Crystal	Space group	Theory	Al–neighbour distance averaged over the 9 closest atoms [angstrom]
ordered ZrNbAl0.75Ga0.25	Amm2	r²SCAN	2.835